| formula | space group | system | theory | remark | result | experimental value |
|---|---|---|---|---|---|---|
| tetragonal CdZnSe2 | I-42d | Se_i^0 center, 32-atom supercell, referenced to the pure elements | LDA | doubtful: it includes the strain energy of another functional's geometry | formation enthalpy 1.23 eV | - |
| monoclinic TiSn2S2Se4 | Cm | Bi_Se center (site 1 of 4), 1 out of 12 | HSE06+D3(BJ) | - | calculated gap between the highest occupied and lowest unoccupied levels 0.000 eV | - |
| hcp elemental barium | P63/mmc | (10-10) surface plane, thickness t = 3.8 Å | HSE03 | - | work function Φ 2.38 eV | Ba (Im-3m): work function 2.49 eV (average of many determinations) |
| orthorhombic BaNiSi | Cmce | - | MACE-MPA-0 (machine-learned potential) | - | compression modulus 58 GPa | - |
| Ti5Te4 | I4/m | Hf substituting for Ti (7-fold site), 1 in 15 | MACE-MPA-0 (machine-learned potential) | - | ΔE_sub 0.13 eV | - |
| tetragonal Sc2MoGa5 | I4mm | Mo_Ga^0 center (10-fold site), 32-atom supercell, referenced to the pure elements | r²SCAN+SOC | doubtful: it includes the strain energy of another functional's geometry | formation enthalpy 0.77 eV | - |
| PbSn2S2Se | Cmc21 | - | HSE06 | doubtful: it includes the strain energy of another functional's geometry | E_f -0.43 eV/atom | - |
| hexagonal YScPt4Al2 | P-6m2 | Ge_Al center, 1 out of 8 | r2SCAN | - | unit cell dimension a 4.277 angstrom; c lattice constant 8.993 angstrom; doped-site bond distance d_avg, averaged over the 6 nearest neighbours 2.596 angstrom; relative change in mean atomic volume 0.063 % | - |